Simulation summary

compound & symmetry & method & result \\
\hline
CuPdLaSb$_2$ & No. 129 & DFT-r2SCAN & lanthanum 5d density of states at the Fermi energy per eV per lanthanum atom 0.54; lanthanum 4f density of states at the Fermi energy per eV per lanthanum atom 0.15; palladium 4d density of states at the Fermi energy per eV per palladium atom 0.37; copper 3d density of states at the Fermi energy per eV per copper atom 0.14; antimony 5s density of states at the Fermi energy per eV per antimony atom 0.035; antimony 5p density of states at the Fermi energy per eV per antimony atom 0.49 \\
Ta$_3$RhS$_6$ & No. 182 & DFT-r2SCAN & principal component of the electric field gradient at the rhodium site -0.41 ×10²¹ V/m²; EFG asymmetry parameter η at the Rh site 0.00; principal component of the electric field gradient at the sulfur site 6.62 ×10²¹ V/m²; EFG asymmetry parameter η at the S site 0.23; S quadrupolar coupling magnitude 11.1 MHz; highest pure quadrupole resonance frequency of sulfur 5.60 MHz \\